First-principles data

A two-dimensional crystal of trigonal Si3H (space group P-3m1) (layer number N = 1) was studied in HSE06@PBE, where its calculated lowest direct band-gap energy E_dir equals 2.100 eV.

monoclinic bismuth disulfide (space group C2/m) was studied in PBE0@PBE, where its calculated lowest direct band-gap energy E_dir equals 2.554 eV.

A two-dimensional crystal of tetragonal ZnPtO2 (space group P4/nmm) (3 layers thick) was studied in HSE06@PBE, where its calculated lowest direct band-gap energy E_dir equals 2.292 eV.

Within HSE06@PBE, alpha-quartz germania(0001) surface (5.6 Å slab) is found to have a calculated lowest direct band-gap energy E_dir of 4.012 eV. Experiment gives bulk GeO2 (hexagonal, quartz type, P3121) a band gap of 6.6 eV.